Computed values

| Compound | Symmetry | Case | Method | Remark | Result |
|---|---|---|---|---|---|
| hexagonal Al₄SiC₄ | P6₃mc | v_Si center | r2SCAN with HSE06 band edges | - | (+1/+2) thermodynamic transition level above the valence band edge 1.09 eV; (+1/+2) thermodynamic transition level below the conduction band edge 0.85 eV; (-4/-3) thermodynamic transition level above the valence band edge 1.73 eV; (-4/-3) thermodynamic transition level below the conduction band edge 0.21 eV |
| MgZrIrIn | F-43m | Ir vacancy | r2SCAN with HSE06 band edges | - | (0/+1) thermodynamic transition level above the valence band edge 0.80 eV; (0/+1) thermodynamic transition level below the conduction band edge 0.31 eV; (-1/0) thermodynamic transition level above the valence band edge 0.93 eV; (-1/0) thermodynamic transition level below the conduction band edge 0.18 eV |
| rhombohedral Sr₂O(CN₂) | R3̄m | N_O center | r2SCAN with HSE06 band edges | - | (-1/0) thermodynamic transition level above the valence band edge 2.14 eV; (-1/0) thermodynamic transition level below the conduction band edge 2.77 eV |
| Cu2ZnSnS4 | I-4 | Zn on Cu's site, site 2c at 0 0.5 0.25 | HSE06 hybrid DFT | - | (0/+1) thermodynamic transition level above the valence band edge 1.29 eV; (0/+1) thermodynamic transition level below the conduction band edge 0.02 eV |
| orthorhombic ordered Ba₀.₂₅Sr₀.₇₅O | Cmmm | La_Sr center, on the 2b lattice site at 0.5, 0, 0 | DD-RSH-CAM | - | (0/+1) thermodynamic transition level above the valence band edge 5.63 eV; (0/+1) thermodynamic transition level below the conduction band edge 0.01 eV |
| Y3ScO6 | Ia-3 | Ni on Sc's site | r2SCAN with HSE06 band edges | - | (+1/+3) thermodynamic transition level above the valence band edge 0.12 eV; (+1/+3) thermodynamic transition level below the conduction band edge 5.25 eV; (0/+1) thermodynamic transition level above the valence band edge 1.57 eV; (0/+1) thermodynamic transition level below the conduction band edge 3.80 eV; (-1/0) thermodynamic transition level above the valence band edge 1.78 eV; (-1/0) thermodynamic transition level below the conduction band edge 3.59 eV |
| rhombohedral SiAsTe₃ | R3̄ | I_Te center | r2SCAN+rVV10 with HSE06 band edges | further charges may be stable | (-1/+1) thermodynamic transition level above the valence band edge 1.00 eV; (-1/+1) thermodynamic transition level below the conduction band edge 0.03 eV |
| orthorhombic InGaS₃ | Cmc2₁ | Sn_In center | r2SCAN+rVV10 with HSE06 band edges | - | (0/+1) thermodynamic transition level above the valence band edge 1.94 eV; (0/+1) thermodynamic transition level below the conduction band edge 0.83 eV; (-1/0) thermodynamic transition level above the valence band edge 2.16 eV; (-1/0) thermodynamic transition level below the conduction band edge 0.61 eV |
| ilmenite-type ZnSnO₃ | - | v_O center | DD-RSH-CAM | further charges may be stable | (+1/+2) thermodynamic transition level above the valence band edge 3.58 eV; (+1/+2) thermodynamic transition level below the conduction band edge 1.06 eV; (0/+1) thermodynamic transition level above the valence band edge 3.58 eV; (0/+1) thermodynamic transition level below the conduction band edge 1.05 eV |
| Zn2Sn2AsP3 | C2 | P vacancy, site 4c at 0.25 0.26 0.77 | r2SCAN with HSE06 band edges | further charges may be stable | (-1/0) thermodynamic transition level above the valence band edge 0.91 eV; (-1/0) thermodynamic transition level below the conduction band edge 0.48 eV |
| CdSc2Se4 | Fd-3m | interstitial H | DD-RSH-CAM | - | (0/+1) thermodynamic transition level above the valence band edge 1.69 eV; (0/+1) thermodynamic transition level below the conduction band edge 0.01 eV |
| orthorhombic ordered In₀.₂Al₀.₈Sb | Imm2 | v_Al center, Wyck. 4d, x/a = 0, y/b = 0.4, z/c = 1.0 | HSE06 hybrid DFT | further charges may be stable | (-1/+1) thermodynamic transition level above the valence band edge 0.65 eV; (-1/+1) thermodynamic transition level below the conduction band edge 0.95 eV |
| monoclinic BaTe₄O₉ | C2/c | La_Ba center | HSE06 hybrid DFT | - | (-1/+1) thermodynamic transition level above the valence band edge 3.20 eV; (-1/+1) thermodynamic transition level below the conduction band edge 1.10 eV |
| rhombohedral BaZrO₃ | R3̄c | Zrᵢ center | DD-RSH-CAM | - | (+3/+4) thermodynamic transition level above the valence band edge 4.23 eV; (+3/+4) thermodynamic transition level below the conduction band edge 1.60 eV; (+1/+3) thermodynamic transition level above the valence band edge 4.71 eV; (+1/+3) thermodynamic transition level below the conduction band edge 1.12 eV; (0/+1) thermodynamic transition level above the valence band edge 4.98 eV; (0/+1) thermodynamic transition level below the conduction band edge 0.85 eV |
| monoclinic Ca₃Al₂P₄ | C2/c | Li_Ca center, at (0.12, 0.37, 0.97), Wyckoff 8f | r2SCAN with HSE06 band edges | - | (-1/0) thermodynamic transition level above the valence band edge 0.02 eV; (-1/0) thermodynamic transition level below the conduction band edge 1.91 eV |
| hexagonal YScO₃ | P6₃cm | N_O center, Wyckoff site 4b, x = 1/3, y = 2/3, z = 0.25 | HSE06 hybrid DFT | - | (+2/+3) thermodynamic transition level above the valence band edge 0.80 eV; (+2/+3) thermodynamic transition level below the conduction band edge 4.07 eV; (-1/0) thermodynamic transition level above the valence band edge 2.05 eV; (-1/0) thermodynamic transition level below the conduction band edge 2.83 eV |